Calculated properties

compound	space group	case	theory	remark	result	lab value
GaN	-	Mn-for-Ga substitution neighboring Be in an interstitial position (Mn_Ga–Beᵢ), in its lowest form at each charge	r2SCAN meta-GGA	not checked against measurements	transition level above valence band (+2/+1) 0.53 eV; pressure coefficient of the transition level's height above the valence band (+2/+1) 0 meV/GPa; pressure coefficient of the transition level's depth below the conduction band (+2/+1) 36 meV/GPa	-
Al₇BN₈	Cm, no. 8	Fe-for-B substitution (FeB), an ordered alloy	r2SCAN with HSE06 band edges	less sure for a partly filled d or f shell; the host's gap may be too narrow; this method missed its lab check	transition level above valence band (+1/0) 0.73 eV; transition level below conduction band (+1/0) 4.35 eV; transition level above valence band (0/-1) 3.24 eV; transition level below conduction band (0/-1) 1.85 eV	-
WO₃	P2₁/c, no. 14	Cd-for-W substitution (CdW)	r2SCAN with HSE06 band edges	a charge may not be stable; the host's gap is unsure; the carriers probably lie mostly on the host's atoms	transition level above valence band (+2/+1) 1.25 eV; transition level below conduction band (+2/+1) 1.86 eV; transition level above valence band (+1/0) 1.34 eV; transition level below conduction band (+1/0) 1.76 eV	-
α-quartz GeO2	P3121	Ru on Ge's site	HSE06 hybrid DFT	not converged with the cell's size; less sure for a partly filled d or f shell; a charge may not be stable; the carriers may be the host's own; the host's gap may be too narrow	transition level above valence band (+3/+2) 0.23 eV	-
MgZn₇Se₈	F4̄3m, no. 216	Sb-for-Se substitution (SbSe), an ordered alloy, on the 16e site with 4 Zn neighbours at a mean 2.47 Å	DD-RSH-CAM	this method missed its lab check	transition level above valence band (+1/0) 0.74 eV; transition level below conduction band (+1/0) 2.46 eV; transition level above valence band (0/-1) 1.47 eV; transition level below conduction band (0/-1) 1.73 eV	-
B-Nb₂O₅	C2/c, no. 15	K-for-Nb substitution (KNb)	r2SCAN with HSE06 band edges	the host's gap is unsure; the carriers probably lie mostly on the host's atoms	transition level above valence band (+4/+3) 1.30 eV; transition level below conduction band (+4/+3) 2.76 eV; transition level above valence band (+3/0) 1.49 eV; transition level below conduction band (+3/0) 2.57 eV; transition level above valence band (0/-1) 1.65 eV; transition level below conduction band (0/-1) 2.42 eV	-
α-quartz SiO2	P3221	C on O's site next to interstitial K, net spin 1 μB at charge 0 and 0 μB at charge -1	DD-r2SCAN	-	transition level above valence band (0/-1) 6.06 eV; transition level below conduction band (0/-1) 4.52 eV	-
Si	-	Au substitutional neighboring interstitial Si (Au_Si–Siᵢ), net spin 1 μB at charge 0 and 0 μB at charge -1, in a metastable form at charge -1	DD-r2SCAN	it has rearranged away from the named sites; one charge is never the lowest (negative U)	transition level above valence band (0/-1) 1.07 eV; transition level below conduction band (0/-1) 0.08 eV	-
additional gold atom in the amorphous HfO₂ matrix	-	mean over cells' lowest sites	r2SCAN meta-GGA	not checked against measurements; a learned potential made the glass	transition level above valence band (+3/+1) 0.60 eV; transition level above valence band (+1/-1) 2.49 eV	-
Ge	-	Ir substitutional (IrGe), in its lowest form at each charge	HSE06 hybrid DFT	-	transition level above valence band (+1/0) 0.35 eV; pressure coefficient of the transition level's height above the valence band (+1/0) -1 meV/GPa; pressure coefficient of the transition level's depth below the conduction band (+1/0) 51 meV/GPa	-
wurtzite AlN	P63mc	Be on Al's site next to Be on Al's site, in its lowest form at each charge	HSE06 hybrid DFT	the pair may not be bound; its two charges lie on unlike sites or axes; not checked against measurements	transition level above valence band (-1/-2) 1.86 eV; pressure coefficient of the transition level's height above the valence band (-1/-2) -8 meV/GPa; pressure coefficient of the transition level's depth below the conduction band (-1/-2) 52 meV/GPa	-
tetragonal SrTiO₃	I4/mcm, no. 140	Ru-for-Ti substitution (RuTi), net spin 3 μB at charge +1 and 2 μB at charge 0	DD-r2SCAN	depends on the cell's size; may include a distortion of the host itself	transition level above valence band (+1/0) 2.16 eV; transition level below conduction band (+1/0) 1.59 eV	-
monoclinic HfO₂	P2₁/c, no. 14	Ba-for-Hf substitution neighboring H in an interstitial position (Ba_Hf–Hᵢ), net spin 0 μB at charge +1 and 1 μB at charge 0	r2SCAN meta-GGA	one charge is never the lowest (negative U); this method missed its lab check	transition level above valence band (+1/0) 0.53 eV; transition level below conduction band (+1/0) 4.05 eV	-
rhombohedral LaAlO₃	R3̄c, no. 167	Co-for-Al substitution (CoAl)	G0W0@r2SCAN + r2SCAN relaxation energies	less sure for a partly filled d or f shell; r2SCAN misplaces the host's 4f levels; the host's gap may be too narrow; not converged with the cell's size; not checked against measurements	transition level above valence band (+1/0) 1.39 eV	-
tetragonal PbTiO₃	-	Pd in an interstitial position (Pdᵢ)	r2SCAN with HSE06 band edges	a lower state may be missing; less sure for a partly filled d or f shell; a charge may not be stable; the host's gap is unsure	transition level above valence band (+2/+1) 1.99 eV; transition level below conduction band (+2/+1) 1.06 eV; transition level above valence band (+1/0) 2.02 eV; transition level below conduction band (+1/0) 1.03 eV	-
rhombohedral BaTiO₃	-	Ru-for-Ba substitution (RuBa)	HSE06 hybrid DFT	not converged with the cell's size; less sure for a partly filled d or f shell; the host's gap is unsure	transition level above valence band (0/-1) 3.21 eV; transition level below conduction band (0/-1) 0.95 eV	-
rock salt PbSe	Fm3̄m, no. 225	W in an interstitial position (Wᵢ)	r2SCAN+rVV10 with HSE06 band edges	a lower state may be missing; spin-orbit coupling matters here, and is left out; less sure for a partly filled d or f shell; this method missed its lab check	transition level above valence band (+4/+3) 0.55 eV; transition level below conduction band (+4/+3) 0.17 eV	-
Mg3CdTe4	P-43m	interstitial Pt, an ordered alloy	G0W0@r2SCAN + r2SCAN+rVV10 relaxation energies	a lower state may be missing; spin-orbit coupling matters here, and is left out; less sure for a partly filled d or f shell; a charge may not be stable; the host's gap may be too narrow; not converged with the cell's size; not checked against measurements	transition level above valence band (+2/+1) 0.31 eV; transition level above valence band (0/-1) 3.12 eV; transition level above valence band (-1/-2) 3.02 eV	-
hexagonal CdS	-	Au-for-Cd substitution (AuCd)	HSE06 hybrid DFT	spin-orbit coupling matters here, and is left out; less sure for a partly filled d or f shell; a charge may not be stable; a lower state may be missing	transition level above valence band (+2/0) 0.21 eV; transition level below conduction band (+2/0) 2.02 eV	-
GaAl₇N₈	Cm, no. 8	Mn in an interstitial position (Mnᵢ), an ordered alloy	r2SCAN with HSE06 band edges	a lower state may be missing; less sure for a partly filled d or f shell; a charge may not be stable; the host's gap may be too narrow	transition level above valence band (0/-1) 4.96 eV; transition level below conduction band (0/-1) 0.27 eV; transition level above valence band (-1/-2) 5.13 eV; transition level below conduction band (-1/-2) 0.10 eV	-
Al8SbAs7	F-43m	Fe on Al's site, an ordered alloy, on the 16e site with 3 As + 1 Sb neighbours at a mean 2.49 Å	DD-RSH-CAM	less sure for a partly filled d or f shell; this method missed its lab check	transition level above valence band (0/-1) 0.76 eV; transition level below conduction band (0/-1) 1.02 eV	-
In₃AlAs₄	P4̄3m, no. 215	Be-for-In substitution (BeIn), an ordered alloy	r2SCAN+rVV10 with HSE06 band edges + a hydrogenic model with r2SCAN's band mass	spin-orbit coupling matters here, and is left out; this method missed its lab check	transition level above valence band (0/-1) 0.04 eV; transition level below conduction band (0/-1) 0.99 eV	-
C	Fd3̄m, no. 227	Pt substitutional (PtC), in its lowest form at each charge	DD-r2SCAN	the spin is unsure	transition level above valence band (+1/0) 2.63 eV; pressure coefficient of the transition level's height above the valence band (+1/0) 4 meV/GPa; pressure coefficient of the transition level's depth below the conduction band (+1/0) 2 meV/GPa	-
Si₂CN₄	Aea2, no. 41	Br-for-N substitution (BrN), on the 8b site with 1 C neighbours at a mean 1.21 Å	HSE06 hybrid DFT	the host's gap may be too narrow	transition level above valence band (+2/0) 0.58 eV; transition level below conduction band (+2/0) 5.20 eV	-
anatase TiO₂	-	Cr-for-Ti substitution (CrTi), net spin 2 μB at charge +2 and 1 μB at charge +1	HSE06 hybrid DFT	the same atoms are lower as another defect; the spin is unsure; the host itself traps this carrier about as well	transition level above valence band (+2/+1) 0.72 eV; transition level below conduction band (+2/+1) 2.95 eV	-
baddeleyite (ZrO₂)	-	C-for-O substitution neighboring a Mg-for-Zr substitution (CO–MgZr), in its lowest form at each charge	HSE06 hybrid DFT	its two charges lie on unlike sites or axes; not checked against measurements	transition level above valence band (+2/0) 3.59 eV; pressure coefficient of the transition level's height above the valence band (+2/0) -2 meV/GPa; pressure coefficient of the transition level's depth below the conduction band (+2/0) -2 meV/GPa	-
free-standing 1T-SnSe₂ ML with CH in place of one Se atom	-	-	dielectric-dependent range-separated hybrid r2SCAN	one charge is never the lowest in HSE06 (negative U); such values missed their lab check	transition level above valence band (+1/0) 1.37 eV; transition level below conduction band (+1/0) 0.99 eV; transition level relative to the vacuum level (+1/0) -5.68 eV; transition level above valence band (0/-1) 0.93 eV; transition level below conduction band (0/-1) 1.43 eV; transition level relative to the vacuum level (0/-1) -6.11 eV	-
Ta3N5	Cmcm	Co on Ta's site, on the 4c site with 6 N neighbours at a mean 2.08 Å	HSE06 hybrid DFT	less sure for a partly filled d or f shell; this method missed its lab check	transition level above valence band (+4/+3) 0.76 eV; transition level below conduction band (+4/+3) 1.51 eV	-
Ga₃AlP₄	P4̄3m, no. 215	Re-for-Ga substitution (ReGa), an ordered alloy	DD-RSH-CAM	spin-orbit coupling matters here, and is left out; less sure for a partly filled d or f shell; a charge may not be stable	transition level above valence band (+2/+1) 0.14 eV; transition level below conduction band (+2/+1) 2.23 eV	-
ZnTe	-	Cu-for-Zn substitution (CuZn), in its lowest form at each charge	HSE06 hybrid DFT	not checked against measurements	transition level above valence band (0/-1) 0.19 eV; pressure coefficient of the transition level's height above the valence band (0/-1) -8 meV/GPa; pressure coefficient of the transition level's depth below the conduction band (0/-1) 117 meV/GPa	ZnTe (F-43m): defect level above the valence band 148 meV (for Cu, acceptor)
ferroelectric LiTaO₃	R3c, no. 161	Bi-for-Li substitution (BiLi)	HSE06 hybrid DFT	spin-orbit coupling matters here, and is left out; the host's gap is unsure	transition level above valence band (+4/+2) 1.77 eV; transition level below conduction band (+4/+2) 3.66 eV	-
Bi3SbTe6	R-3m	interstitial Cr, an ordered alloy	HSE06 hybrid DFT	a lower state may be missing; spin-orbit coupling matters here, and is left out; less sure for a partly filled d or f shell; this method missed its lab check	transition level above valence band (+2/+1) 0.34 eV; transition level below conduction band (+2/+1) 0.38 eV	-